Simulation summary

monoclinic ZrO2 [P21/c], Zr self-interstitial, net spin moment: 0 μB for charge 0, 1 μB for charge -1, metastable defect configuration for charge 0 by DD-r2SCAN (remark: a lower electronic state was found; one vibration describes it poorly; from an extrapolated curve; such values missed their lab check) → Huang–Rhys factor in charge state -1, starting from the geometry of charge state 0 48
Si, substitutional Bi dopant complexed with a Si self-interstitial, net spin moment: 1 μB for charge +2, 0 μB for charge +1, metastable defect configuration for charge +2 by HISS (remark: one charge is never the lowest (negative U); the pair isn't bound at some charges; one vibration describes it poorly; such values missed their lab check) → Huang–Rhys factor in charge state +2, starting from the geometry of charge state +1 23, 1D effective phonon energy ħΩ, charge +2, +2/+1 CCD 13 meV, Huang–Rhys factor in charge state +1, starting from the geometry of charge state +2 23, 1D effective phonon energy ħΩ, charge +1, +2/+1 CCD 18 meV, free-to-bound emission linewidth at 0 K (electron capture in charge state +2) 0.17 eV
zircon-type ZrSiO4, N substitutional on O, total spin moment of 1 μB in the +4 charge state and 2 μB in the +3 charge state by DD-r2SCAN (remark: it has rearranged away from the named sites; the same atoms are lower as another defect; one charge is never the lowest (negative U); one vibration describes it poorly; from an extrapolated curve; such values missed their lab check) → Huang–Rhys factor in charge state +4, starting from the geometry of charge state +3 64
bixbyite In2O3 [Ia-3], As substitutional on O, net spin moment: 0 μB for charge +3, 1 μB for charge +2, metastable defect configuration for charge +3 by HISS (remark: it has rearranged away from the named sites; a lower electronic state was found; one charge is never the lowest (negative U); one vibration describes it poorly; such values missed their lab check) → Huang–Rhys factor in charge state +3, starting from the geometry of charge state +2 48, 1D effective phonon energy ħΩ, charge +3, +3/+2 CCD 52 meV, 1D effective phonon energy ħΩ, charge +2, +3/+2 CCD 36 meV
ZnO, F substitutional on O complexed with an interstitial H atom, total spin moment of 1 μB in the +1 charge state and 0 μB in the 0 charge state by HISS (remark: one charge is never the lowest (negative U); the pair isn't bound at some charges; one vibration describes it poorly; such values missed their lab check) → Huang–Rhys factor in charge state +1, starting from the geometry of charge state 0 53, 1D effective phonon energy ħΩ, charge +1, +1/0 CCD 26 meV, Huang–Rhys factor in charge state 0, starting from the geometry of charge state +1 68, 1D effective phonon energy ħΩ, charge 0, +1/0 CCD 22 meV
ZnTe, Te vacancy, total spin moment of 0 μB in the +2 charge state and 1 μB in the +1 charge state by DD-r2SCAN (remark: one charge is never the lowest (negative U); one vibration describes it poorly; such values missed their lab check) → Huang–Rhys factor in charge state +2, starting from the geometry of charge state +1 99, 1D effective phonon energy ħΩ, charge +2, +2/+1 CCD 10 meV, Huang–Rhys factor in charge state +1, starting from the geometry of charge state +2 59, 1D effective phonon energy ħΩ, charge +1, +2/+1 CCD 10 meV, free-to-bound emission linewidth at 0 K (electron capture in charge state +2) 0.10 eV, luminescence band width at 0 K for capture of a hole by the defect with charge +1 0.24 eV
zinc-blende ZnS [F-43m], vacancy of Zn, net spin 0 μB at charge 0 and 1 μB at charge -1 by r²SCAN (remark: the spin is unsure; one charge is never the lowest (negative U); one vibration describes it poorly; less sure for a partly filled level; from an extrapolated curve; such values missed their lab check) → Huang–Rhys factor in charge state 0, starting from the geometry of charge state -1 35
A-La2O3, Cu substitutional on La, total spin moment of 1 μB in the -1 charge state and 0 μB in the -2 charge state by HSE (remark: it has rearranged away from the named sites; one vibration describes it poorly; such values missed their lab check) → Huang–Rhys factor in charge state -1, starting from the geometry of charge state -2 57, 1D effective phonon energy ħΩ, charge -1, -1/-2 CCD 25 meV, Huang–Rhys factor in charge state -2, starting from the geometry of charge state -1 87, 1D effective phonon energy ħΩ, charge -2, -1/-2 CCD 22 meV, free-to-bound emission linewidth at 0 K (electron capture in charge state -1) 0.47 eV
GaN, As substitutional on N complexed with a B substitutional on Ga, total spin moment of 0 μB in the +2 charge state and 1 μB in the +1 charge state by DD-r2SCAN (remark: one vibration describes it poorly; such values missed their lab check) → Huang–Rhys factor in charge state +2, starting from the geometry of charge state +1 18, 1D effective phonon energy ħΩ, charge +2, +2/+1 CCD 33 meV, Huang–Rhys factor in charge state +1, starting from the geometry of charge state +2 49, 1D effective phonon energy ħΩ, charge +1, +2/+1 CCD 41 meV, free-to-bound emission linewidth at 0 K (electron capture in charge state +2) 0.48 eV
4H-SiC [P63mc], Si on the C site complexed with an interstitial F atom, at the h site of C, total magnetic moment 0 μ_B for q = +1 and 1 μ_B for q = 0, metastable configuration for q = +1 by r²SCAN (remark: one charge is never the lowest (negative U); one vibration describes it poorly; such values missed their lab check) → Huang–Rhys factor in charge state +1, starting from the geometry of charge state 0 42, 1D effective phonon energy ħΩ, charge +1, +1/0 CCD 28 meV, 1D effective phonon energy ħΩ, charge 0, +1/0 CCD 42 meV
orthorhombic Si2N2O [Cmc21], Ge substitutional on Si, total spin moment of 1 μB in the -1 charge state and 0 μB in the -2 charge state by HISS (remark: one charge is never the lowest (negative U); it has rearranged away from the named sites; the same atoms are lower as another defect; one vibration describes it poorly; such values missed their lab check) → Huang–Rhys factor in charge state -1, starting from the geometry of charge state -2 66, 1D effective phonon energy ħΩ, charge -1, -1/-2 CCD 33 meV, Huang–Rhys factor in charge state -2, starting from the geometry of charge state -1 77, 1D effective phonon energy ħΩ, charge -2, -1/-2 CCD 26 meV, luminescence band width at 0 K for capture of a hole by the defect with charge -2 0.52 eV
HfZrO4 [Pc], interstitial N atom, total spin moment of 1 μB in the 0 charge state and 0 μB in the -1 charge state by HISS (remark: one vibration describes it poorly; such values missed their lab check) → Huang–Rhys factor in charge state 0, starting from the geometry of charge state -1 60, 1D effective phonon energy ħΩ, charge 0, 0/-1 CCD 29 meV, Huang–Rhys factor in charge state -1, starting from the geometry of charge state 0 40, 1D effective phonon energy ħΩ, charge -1, 0/-1 CCD 42 meV, free-to-bound emission linewidth at 0 K (electron capture in charge state 0) 0.39 eV
β-Si3N4, P substitutional on Si complexed with a N vacancy, on N bonded to 3 Si at 1.74 Å on average, magnetization 0 μB per cell at charge +2 and 1 μB per cell at charge +1 by r²SCAN (remark: one charge is never the lowest (negative U); one vibration describes it poorly; such values missed their lab check) → Huang–Rhys factor in charge state +2, starting from the geometry of charge state +1 33, 1D effective phonon energy ħΩ, charge +2, +2/+1 CCD 46 meV, Huang–Rhys factor in charge state +1, starting from the geometry of charge state +2 28, 1D effective phonon energy ħΩ, charge +1, +2/+1 CCD 33 meV, free-to-bound emission linewidth at 0 K (electron capture in charge state +2) 0.40 eV
hexagonal GeO2, Ge vacancy, net spin moment: 0 μB for charge -2, 1 μB for charge -3, metastable defect configuration for charge -2 by HISS (remark: a lower electronic state was found; one charge is never the lowest (negative U); an unsure charge correction; one vibration describes it poorly; from an extrapolated curve; such values missed their lab check) → Huang–Rhys factor in charge state -3, starting from the geometry of charge state -2 42
alpha-quartz SiO2, F substitutional on O complexed with an O vacancy, net spin moment: 0 μB for charge +3, 1 μB for charge +2, metastable defect configuration for charge +2 by DD-r2SCAN (remark: one charge is never the lowest (negative U); the pair isn't bound at some charges; an unsure charge correction; one vibration describes it poorly; such values missed their lab check) → Huang–Rhys factor in charge state +3, starting from the geometry of charge state +2 64, 1D effective phonon energy ħΩ, charge +3, +3/+2 CCD 34 meV, 1D effective phonon energy ħΩ, charge +2, +3/+2 CCD 20 meV, luminescence band width at 0 K for capture of a hole by the defect with charge +2 0.51 eV
alpha-Al2O3 [R-3c], Zn substitutional on Al complexed with an interstitial H atom, net spin moment: 0 μB for charge 0, 1 μB for charge -1, metastable defect configuration for charge -1 by HSE (remark: one charge is never the lowest (negative U); one vibration describes it poorly; such values missed their lab check) → Huang–Rhys factor in charge state 0, starting from the geometry of charge state -1 40, 1D effective phonon energy ħΩ, charge 0, 0/-1 CCD 115 meV, 1D effective phonon energy ħΩ, charge -1, 0/-1 CCD 59 meV, luminescence band width at 0 K for capture of a hole by the defect with charge -1 0.66 eV
zircon-type HfSiO4, Sb substitutional on Hf, total spin moment of 1 μB in the -2 charge state and 0 μB in the -3 charge state by HSE (remark: one charge is never the lowest (negative U); a lower electronic state was found; one vibration describes it poorly; such values missed their lab check) → Huang–Rhys factor in charge state -2, starting from the geometry of charge state -3 79, 1D effective phonon energy ħΩ, charge -2, -2/-3 CCD 31 meV, Huang–Rhys factor in charge state -3, starting from the geometry of charge state -2 29, 1D effective phonon energy ħΩ, charge -3, -2/-3 CCD 51 meV, luminescence band width at 0 K for capture of a hole by the defect with charge -3 0.47 eV
zinc-blende GaAs [F-43m], C on As's site next to a vacancy of As, net spin 1 μB at charge -1 and 0 μB at charge -2 by r²SCAN (remark: one charge is never the lowest (negative U); the pair isn't bound at some charges; one vibration describes it poorly; such values missed their lab check) → Huang–Rhys factor in charge state -1, starting from the geometry of charge state -2 56, 1D effective phonon energy ħΩ, charge -1, -1/-2 CCD 10 meV, Huang–Rhys factor in charge state -2, starting from the geometry of charge state -1 32, 1D effective phonon energy ħΩ, charge -2, -1/-2 CCD 12 meV
2H-WS2, interstitial H atom, net spin moment: 0 μB for charge +1, 1 μB for charge 0, metastable defect configuration for charge +1 by DD-r2SCAN (remark: one vibration describes it poorly; from an extrapolated curve; such values missed their lab check) → Huang–Rhys factor in charge state 0, starting from the geometry of charge state +1 11
h-BN, Al substitutional on B, total spin moment of 0 μB in the 0 charge state and 1 μB in the -1 charge state by HSE (remark: one charge is never the lowest (negative U); one vibration describes it poorly; from an extrapolated curve; such values missed their lab check) → Huang–Rhys factor in charge state -1, starting from the geometry of charge state 0 43
monoclinic Ga2O3, Al substitutional on Ga complexed with an O vacancy, with the O site 3-coordinated by Ga (⟨d⟩ = 1.91 Å) and the Ga site 6-coordinated by O (⟨d⟩ = 2.00 Å), net spin moment 0 μ_B at q = +2, 1 μ_B at q = +1, q = +2 metastable by r²SCAN (remark: one charge is never the lowest (negative U); the pair isn't bound at some charges; one vibration describes it poorly; from an extrapolated curve; such values missed their lab check) → Huang–Rhys factor in charge state +1, starting from the geometry of charge state +2 90
wurtzite BeO, interstitial H atom, net spin moment: 0 μB for charge +1, 1 μB for charge 0, metastable defect configuration for charge +1 by r²SCAN (remark: one charge is never the lowest (negative U); one vibration describes it poorly; such values missed their lab check) → Huang–Rhys factor in charge state +1, starting from the geometry of charge state 0 19, 1D effective phonon energy ħΩ, charge +1, +1/0 CCD 204 meV, 1D effective phonon energy ħΩ, charge 0, +1/0 CCD 106 meV, luminescence band width at 0 K for capture of a hole by the defect with charge 0 0.73 eV
molybdenite (MoS2) [P63/mmc], interstitial H atom, total spin moment of 0 μB in the +1 charge state and 1 μB in the 0 charge state by DD-r2SCAN (remark: one vibration describes it poorly; from an extrapolated curve; such values missed their lab check) → Huang–Rhys factor in charge state 0, starting from the geometry of charge state +1 7.5